According to HSE, Li replacing Mg in Ca2MgAs2 [Cmc2_1, orthorhombic] has a (0/-) level relative to the valence band maximum of 0.04 eV and a (0/-) level's depth below the conduction band minimum of 1.86 eV.